{"compound": "indium-doped wurtzite AlN (16.7% of cation sites)", "system": "(0001) film at -3% biaxial strain, one quasi-random Al40In8N48 cell", "method": "LDA", "remark": "the same calculation in r2SCAN+rVV10 missed its lab check", "optical permittivity perpendicular to c": 4.79, "optical permittivity along c": 5.13}
{"compound": "bare (100)-oriented silicon surface with asymmetric dimers in a primitive (2×2) pattern", "system": "surface Si atom (bonded to 3 Si, and to N of the adsorbate; 0.4 Å below the adsorbate-free surface's top heavy atom) beside intact adsorbed HNEt2, coverage 0.85 per nm²", "method": "r2SCAN+rVV10", "shortest bond length Si-Si [Å]": 2.36, "longest bond length Si-Si [Å]": 2.42, "bond length Si-N (to the adsorbate) [Å]": 1.93}
{"compound": "MoO₂I₂/CH₃OH thermal ALD process for Mo on Mo(110)", "system": "doses: 10 Pa for 2 s then 100 Pa for 10 s, with 5 s purges", "method": "a mean-field microkinetic model on RPBE//rev-vdW-DF2 (worse than guessing on published processes)", "remark": "this model missed its lab check; saturation is unsure, as dense layers rebuild the surface; no growth of Mo; that may be false, as this functional puts deposition too far uphill", "net Mo growth per cycle (100 °C) [atoms/nm²]": 0.00, "net Mo growth per cycle (200 °C) [atoms/nm²]": 0.00, "net Mo growth per cycle (300 °C) [atoms/nm²]": 0.00, "net Mo growth per cycle (400 °C) [atoms/nm²]": 0.00}
{"compound": "bare (0001) surface of α-Al₂O₃", "system": "surface O atom (bonded to H and 3 Al; donating an H bond to O; 0.1 Å below the adsorbate-free surface's top heavy atom) beside reacted acetylacetone (enol) (split into C5H7O2 (on Al) and H (on O)), coverage 0.73 per nm²", "method": "PBEsol ΔSCF on r2SCAN+rVV10 geometries", "remark": "other products may be lower", "core-level O 1s binding energy (from the vacuum level of the adsorbate-free surface, calibrated to one measured line) [eV]": 537.93, "core-level O 1s binding-energy shift (relative to the substrate's own line) [eV]": 2.47}